Computed values

r2SCAN+rVV10 gives CdAlSbSe (space group Pca21) a calculated band gap of 1.45 eV. r²SCAN predicts that BaGe4O9 (space group P321) has an elongation of the equilibrium shape of 1, a flatness of the equilibrium shape of 1.51, a share of the equilibrium shape on its main form of face of 90 %, a mean surface energy of the equilibrium shape of 0.95 J/m², a formation energy of a 5 nm particle of -1.988 eV per atom and a sphericity of the equilibrium shape of 0.871.